We ran harmonic transition-state theory on RPBE//rev-vdW-DF2 on the reaction CH3NC(CH2)N* → CH2CN* + CH3N* on Al-terminated NiAl(100) and found that its log10 of the forward rate constant in s⁻¹ (200 °C) is 2.0, its log10 of the forward rate constant in s⁻¹ (300 °C) is 4.1, its log10 of the forward rate constant in s⁻¹ (400 °C) is 5.5 and its log10 of the backward rate constant in s⁻¹ (300 °C, per site at unit coverages) is 5.0. When the surface reaction SiH₃CH₃* → SiH₂CH₃* + H* over NiSi(111) (Ni/Si termination) at an iPr-amd coverage of 1.3 per nm² (1.54 nm² cell, iPr-amd: N,N'-diisopropylacetamidinate) is calculated with harmonic transition-state theory on RPBE//rev-vdW-DF2 (remark: an adsorbed state may be short-lived; only an estimate, as no saddle converged; the reactant is unbound in this method, so this means little), the log10 of the forward rate constant in s⁻¹ (200 °C) is 3.7, the log10 of the forward rate constant in s⁻¹ (300 °C) is 5.1 and the log10 of the forward rate constant in s⁻¹ (400 °C) is 6.1. When the cleavage of one H atom from adsorbed CH₂NH to form CH₂N* and H* on the Sc/Si termination of ScSi(010) (axes chosen so that c < a < b) is calculated with harmonic transition-state theory on optB88-vdW//rev-vdW-DF2 (remark: the same calculation in rev-vdW-DF2 missed its lab check on barriers), the log10 of the forward rate constant in s⁻¹ (200 °C) is 3.1, the log10 of the forward rate constant in s⁻¹ (300 °C) is 4.9, the log10 of the forward rate constant in s⁻¹ (400 °C) is 6.1, the log10 of the backward rate constant in s⁻¹ (300 °C, per site at unit coverages) is 1.6 and the log10 of the reaction probability per collision from the gas (300 °C) is 0.0. When *CH₃CH(CH₃)CH(CH₃)CH₃ → *CH₃CH(CH₃)C(CH₃)CH₃ + *H on the Al/Ru-terminated RuAl(110) facet is calculated with harmonic transition-state theory on r2SCAN+rVV10//rev-vdW-DF2 (remark: the same calculation in rev-vdW-DF2 missed its lab check on barriers; the slab's lower magnetic state isn't used), the log10 of the forward rate constant in s⁻¹ (200 °C) is 3.6, the log10 of the forward rate constant in s⁻¹ (300 °C) is 5.2, the log10 of the forward rate constant in s⁻¹ (400 °C) is 6.3, the log10 of the backward rate constant in s⁻¹ (300 °C, per site at unit coverages) is 5.1 and the log10 of the reaction probability per collision from the gas (300 °C) is -3.7. We ran harmonic transition-state theory on RPBE//rev-vdW-DF2 on transfer of H from adsorbed Rh(Me-amd)(CO)₂ to the surface, giving Rh(CH₃NC(CH₃)NCH₂)(CO)₂* and H*, on Rh(111) carrying 11.4 Al per nm² (1.57 nm² cell, Me-amd: N,N'-dimethylacetamidinate) (remark: the surface itself rearranges; the layer rearranges into a higher form than its reference, and a lower one may exist; an adsorbed state may be short-lived; it may split as it lands; the layer has a lower arrangement that the search missed; the search may have missed a lower arrangement of the layer; may be too fast, as any rise to the separated fragments isn't counted) and found that its log10 of the forward rate constant in s⁻¹ (200 °C) is 4.4, its log10 of the forward rate constant in s⁻¹ (300 °C) is 5.8 and its log10 of the forward rate constant in s⁻¹ (400 °C) is 6.9. When the step SiH₃N(C(CH₃)(NCH(CH₃)₂))(CH(CH₃)₂)(ad) → MeC(NiPr)2(ad) + SiH₃(ad) at the Ni-terminated (100) face of δ-phase Ni₂Si (axis convention b < a < c) (iPr-amd: N,N'-diisopropylacetamidinate) is calculated with harmonic transition-state theory on r2SCAN+rVV10//rev-vdW-DF2 (remark: the same calculation in rev-vdW-DF2 missed its lab check on barriers; a lower, chelated state may have been missed; it probably has a faster way to split), the log10 of the forward rate constant in s⁻¹ (200 °C) is 2.5, the log10 of the forward rate constant in s⁻¹ (300 °C) is 4.3 and the log10 of the forward rate constant in s⁻¹ (400 °C) is 5.5. We ran harmonic transition-state theory on rev-vdW-DF2 on the elementary step SiHF₃* + * → SiF₃* + H* on Pt(111) (remark: this method missed its lab check on barriers; the path may rise further; it probably has a faster way to split; only an estimate, as no saddle converged) and found that its log10 of the forward rate constant in s⁻¹ (200 °C) is 7.6, its log10 of the forward rate constant in s⁻¹ (300 °C) is 8.3, its log10 of the forward rate constant in s⁻¹ (400 °C) is 8.7, its log10 of the backward rate constant in s⁻¹ (300 °C, per site at unit coverages) is -4.2 and its log10 of the reaction probability per collision from the gas (300 °C) is -5.2. We ran harmonic transition-state theory on r2SCAN+rVV10//rev-vdW-DF2 on the reaction Cu(CF3C(O)CC(CF3)O)(hfac)* → Cu(hfac)* + CF3C(O)CC(CF3)O* on Al/Cu-terminated θ-CuAl2(101) (hfac: hexafluoroacetylacetonate) (remark: the same calculation in rev-vdW-DF2 missed its lab check on barriers; the surface itself rearranges) and found that its log10 of the forward rate constant in s⁻¹ (200 °C) is 9.3, its log10 of the forward rate constant in s⁻¹ (300 °C) is 9.9 and its log10 of the forward rate constant in s⁻¹ (400 °C) is 10.3. When the bond-breaking step HCOOH* → HCOO* + H* on oxygen-precovered ruthenium (0001), 5.9 O nm⁻² (1.02 nm² cell) is calculated with harmonic transition-state theory on RPBE//rev-vdW-DF2, the log10 of the forward rate constant in s⁻¹ (200 °C) is 8.1, the log10 of the forward rate constant in s⁻¹ (300 °C) is 9.0, the log10 of the forward rate constant in s⁻¹ (400 °C) is 9.7 and the log10 of the backward rate constant in s⁻¹ (300 °C, per site at unit coverages) is 6.6. When the reaction TiCp2(NH)* → TiCp2* + NH* on N/Ti-terminated TiN(100) is calculated with harmonic transition-state theory on RPBE//rev-vdW-DF2, the log10 of the forward rate constant in s⁻¹ (200 °C) is -10.7, the log10 of the forward rate constant in s⁻¹ (300 °C) is -6.5, the log10 of the forward rate constant in s⁻¹ (400 °C) is -3.4 and the log10 of the backward rate constant in s⁻¹ (300 °C, per site at unit coverages) is 8.2. We ran harmonic transition-state theory on rev-vdW-DF2 on the reaction Ti(N(CH3)2)2Cl2* + Si* → Ti(N(CH3)2)2Cl* + SiCl* on Si-terminated C49-TiSi2(021) (axes a < c < b) (remark: this method missed its lab check on barriers) and found that its log10 of the forward rate constant in s⁻¹ (200 °C, per site at unit coverages) is 6.4, its log10 of the forward rate constant in s⁻¹ (300 °C, per site at unit coverages) is 7.4, its log10 of the forward rate constant in s⁻¹ (400 °C, per site at unit coverages) is 8.0 and its log10 of the backward rate constant in s⁻¹ (300 °C, per site at unit coverages) is 5.5. We ran harmonic transition-state theory on optB88-vdW//rev-vdW-DF2 on the reaction Al(iPr-amd)I2* → AlI2* + iPr-amd* on Al/Cu-terminated η2-CuAl(001) (axes b < c < a) (iPr-amd: N,N'-diisopropylacetamidinate) (remark: the same calculation in rev-vdW-DF2 missed its lab check on barriers) and found that its log10 of the forward rate constant in s⁻¹ (200 °C) is 8.4, its log10 of the forward rate constant in s⁻¹ (300 °C) is 9.1, its log10 of the forward rate constant in s⁻¹ (400 °C) is 9.6, its log10 of the backward rate constant in s⁻¹ (300 °C, per site at unit coverages) is 7.2 and its log10 of the reaction probability per collision from the gas (300 °C) is 0.0. We ran harmonic transition-state theory on optB88-vdW//rev-vdW-DF2 on the elementary step Mo(CO)₆* → Mo(CO)₅* + CO* on Mo(321) at an O precoverage of 10.8 nm⁻² (1.67 nm² cell) (remark: the same calculation in rev-vdW-DF2 missed its lab check on clean surfaces' barriers; an adsorbed state may be short-lived; the layer rearranges into a higher form than its reference, and a lower one may exist; may be too fast, as any rise to the separated fragments isn't counted) and found that its log10 of the forward rate constant in s⁻¹ (200 °C) is 3.1, its log10 of the forward rate constant in s⁻¹ (300 °C) is 4.1 and its log10 of the forward rate constant in s⁻¹ (400 °C) is 4.8. We ran harmonic transition-state theory on RPBE//rev-vdW-DF2 on the reaction Hf(NH)F3* + H* → Hf(NH)F2* + HF* on Hf/N-terminated HfN(100) (remark: freeing the products takes more than this barrier; a much lower path may exist; no saddle, and the path may rise further; a reactant or product has no intact minimum) and found that its log10 of the forward rate constant in s⁻¹ (200 °C, per site at unit coverages) is -17.1, its log10 of the forward rate constant in s⁻¹ (300 °C, per site at unit coverages) is -11.7 and its log10 of the forward rate constant in s⁻¹ (400 °C, per site at unit coverages) is -8.0. We ran harmonic transition-state theory on RPBE//rev-vdW-DF2 on dissociation of adsorbed SiH₂I₂ into SiHI₂* and H* on Si-terminated Mo₃Si(110) bearing 3.0 CO per nm² (1.35 nm² cell) (remark: it may split as it lands) and found that its log10 of the forward rate constant in s⁻¹ (200 °C) is 12.3, its log10 of the forward rate constant in s⁻¹ (300 °C) is 12.5 and its log10 of the forward rate constant in s⁻¹ (400 °C) is 12.6. When the reaction MoI4* + H* → MoI3* + HI* on Mo/Si-terminated tetragonal MoSi2(110) is calculated with harmonic transition-state theory on optB88-vdW//rev-vdW-DF2 (remark: the same calculation in rev-vdW-DF2 missed its lab check on barriers; no saddle, and the path may rise further), the log10 of the forward rate constant in s⁻¹ (200 °C, per site at unit coverages) is -2.6, the log10 of the forward rate constant in s⁻¹ (300 °C, per site at unit coverages) is 0.2, the log10 of the forward rate constant in s⁻¹ (400 °C, per site at unit coverages) is 2.1 and the log10 of the backward rate constant in s⁻¹ (300 °C, per site at unit coverages) is 12.8.